DFT results

Calculations on P(Si)-Zr(Si) in α-quartz SiO2 (charge 0, spin 1/2, about C1 symmetry, nucleus: Si with 4 O at 1.61 to 1.63 Å, 3.02 Å from the atom with the most spin) with DD-PBE0 on HSE06 geometries (remark: this charge is never the stable one) yield a Voronoi atomic spin population ρ of 0.011 electrons.

Calculations on C6H6_ad on the Si-terminated (112) facet of tetragonal WSi2 in the presence of 14.5 preadsorbed silicon atoms per nm² (lateral cell area: 1.24 nm²) with RPBE//rev-vdW-DF2 (remark: the same calculation in rev-vdW-DF2 missed its lab check on clean surfaces; the layer rearranges into a lower form than its reference; an adsorbed state may be short-lived; the search may have missed a lower arrangement of the layer) yield a ΔE_ads (negative for stable adsorption) of 0.14 eV and a weakening of adsorption relative to the clean surface (positive if weaker) of 0.02 eV.

Calculations on sodium interstitial at an a-type edge dislocation threading along [0001] in AlN (No. 186) (Burgers vector 1/3⟨11-20⟩, line along [0001], glide plane (1-100), core structure: 4 ring, one defect per 10.0 Å of line) with r2SCAN yield a nearest-neighbor distance of Na in bulk, q = +1 of 2.10 Å and a Löwdin charge of Na in the bulk, charge state +1 of 0.89 e.

With r2SCAN-D4/SMD//B3LYP-D4, we obtain for Si(SiH3)2(OH)-H + OH⁻ + N(CH3)4⁺ (aq), Si-H bond cleavage (Si cluster) (explicit solvation by 3 extra waters, 1 molar etchant in preassociated form, associative channel) (remark: this method missed its lab check) a Gibbs free energy of association of the separated reactants into the reactant complex at 25 °C of -24.2 kJ mol⁻¹, a ΔG‡(TS1) vs. separated reactants (Si–O formation + H transfer, 25 °C) of 26.6 kJ mol⁻¹, a free energy of intermediate 1 (adduct) at 25 °C with respect to the separated reactants of 10.4 kJ mol⁻¹, a relative Gibbs energy ΔG of INT2 (bond cleaved, incoming group bound to the central atom, 25 °C, separated reactants as zero) of 7.7 kJ mol⁻¹ and a G(product complex) − G(separated reactants) at 25 °C of -100.2 kJ mol⁻¹.

With B3LYP-D4/C-PCM, we obtain for the second transition state in the aqueous cleavage of the B-O bond of B(OH)2-OSi(OH)3 (a cluster model of borosilicate glass) by water (1 further explicit water, in pure water, associative path; at this point: B-O breaks and 2 H transfers) an internuclear distance of the scissile B–O bond to the leaving group of 1.559 Å and an absolute value of the imaginary frequency of 432 1/cm.

Calculations on Zn diffusing by the vacancy mechanism in IrO2 (No. 136) (occupying the Ir lattice site, associated with a missing Ir atom) with RPBE on r2SCAN geometries (remark: not checked against measurements; a structure wasn't relaxed in its final electronic state; activation energies built on it missed their lab check) yield a migration energy along [1-10] of 3.69 eV, an upper bound on the migration barrier within the (110) plane of 4.26 eV, an upper bound on the 3D migration barrier of 4.43 eV and a highest saddle-point energy for solute jumps, relative to the most stable solute–vacancy pair of 1.89 eV.

Calculations on aqueous [Co(C4H5NO4)(H2O)3] (octahedral, quartet, ligand bound by 1 amine N and 2 carboxyl O; ligand, in any protonation state: L-aspartate) with B3LYP-D4/C-PCM with no outer waters yield a highest normal-mode frequency (harmonic) of 3833 1/cm.

Calculations on Ca(Zr)-Si(Zr) in baddeleyite (ZrO2) (charge -1, spin 1/2, about C1 symmetry, nucleus: Si with 4 O at 1.62 to 1.69 Å, part of the defect, 3.0 Å from the atom with the most spin) with HSE06 (remark: this charge is never the stable one; the isotropic part lacks core polarization) yield a ²⁹Si HFC Axx (principal value of smallest magnitude) of 11.1 MHz, an intermediate-magnitude principal value of the ²⁹Si hyperfine tensor of 12.0 MHz and a largest-magnitude principal value of the ²⁹Si hyperfine tensor of 12.6 MHz.

With ωB97M-V/SMD//B3LYP-D4, we obtain for the first transition structure for hydrolytic Si–N bond scission aided by H3PO4 in Si(OH)3-NHSi(NH2)3 (a molecular model of silicon nitride) in aqueous medium (3 further explicit waters, etchant at 1 mol/L, associative path; at this point: Si-O forms) a Wiberg bond index (WBI) for the Si-N bond to the departing group of 0.72, a q_IAO(central Si) of 1.85 e, an IAO atomic charge on the departing N atom of -1.20 e and a Wiberg index of the developing Si···O bond of 0.21.

Calculations on an O atom (bonded to 2 Ga and 1 Zn; 3.35 Å from the defect) at interstitial H (charge -1; as a hydroxyl; nearest metals Ga at 2.5 Å, Zn at 2.5 Å, Ga at 2.5 Å, Ga at 2.7 Å and Ga at 2.8 Å) in amorphous Ga-Zn mixed oxide with a molar Ga-to-Zn ratio of 2:1 with HSE06 on r2SCAN geometries (remark: such values missed their lab check; a learned potential made the glass; metals trap two of the electrons) yield a ¹⁷O quadrupole coupling constant (C_Q) of 5.48 MHz.

Calculations on gaseous RhH3F3 with ωB97M-V//ωB97X-D3(BJ) (remark: a species has a lower, rearranged form) yield a ground-state spin multiplicity (2S+1) of 4.

With r2SCAN+rVV10, we obtain for a surface Hf atom (bonded to 7 O, and to F of the adsorbate; 3.8 Å below the adsorbate-free surface's top heavy atom) beside intact adsorbed BF3 on amorphous HfO2 with 6.7 F per nm² (coverage 0.84 per nm²) (remark: one small patch, and a learned potential made the glass; the surface is metastable, as it has a lower form) a smallest bond length d(Hf–O) of 2.07 Å, a longest Hf–O bond length of 2.38 Å and a Hf(surface)-F(adsorbate) bond distance of 2.38 Å.